Computed values

## bare Cu(111), surface Cu atom (bonded to 9 Cu, and to Si of the adsorbate; level with the adsorbate-free surface's top heavy atom; Cu-Cu 2.49 to 2.58 Å, Cu-adsorbate Si 2.83 Å) beside reacted SiHCl3 (split into Cl2HSi (on Cu) and Cl (on Cu)), coverage 1.14 per nm²
RPBE ΔSCF on r2SCAN+rVV10 geometries results
remark: its lab check passed, but had no case like this; other products may be lower
core-level Cu 2p3/2 binding energy (from the Fermi level, calibrated to one measured line): 932.61 eV
core-level Cu 2p3/2 binding-energy shift (relative to the substrate's own line): -0.20 eV